DFT results

Task: estimate the r2SCAN meta-GGA result for In6Ga2Sn (C2/m).
Answer: gallium 4p occupation number per atom 1.8, occupied Ga 4p band center relative to the Fermi level -3.90 eV, tin 5s occupation number per atom 1.5, occupied Sn 5s band center relative to the Fermi level -6.52 eV, tin 5p occupation number per atom 2.3 and occupied Sn 5p band center relative to the Fermi level -3.05 eV

Task: estimate the r2SCAN meta-GGA result for MnFe4B2P (I4/mcm).
Answer: bare Drude plasma energy 3.61 eV, unscreened plasma energy (minimum over polarisation directions) 3.46 eV, LSPR quality factor −ε′/ε″ (λ = 633 nm) 0.03, fraction of incident sunlight absorbed by an opaque specimen 43 %, T_lum (film thickness 10 nm) 25 % and mean imaginary part of the interband dielectric function from 800 to 2500 nm 36

Q: What does r2SCAN meta-GGA give for LiCdScCl6 (P-31c)?
A: The energy above the convex hull is 23 meV/atom, the cohesive energy of the solid is 3.59 eV atom⁻¹ and the mass per unit volume is 2.97 g/cm^3.

Task: estimate the r2SCAN+rVV10 shifted to the HSE06 gap result for ThSnI6 (P-31c).
Answer: calculated offset of the absorption onset above the band gap 0.37 eV, direct absorption onset at α = 10 μm⁻¹ 2.86 eV, direct optical absorption coefficient α at λ = 589 nm 0.00 per μm and ideal solar cell efficiency η (thickness L = 0.5 μm, direct absorption) 7.5 %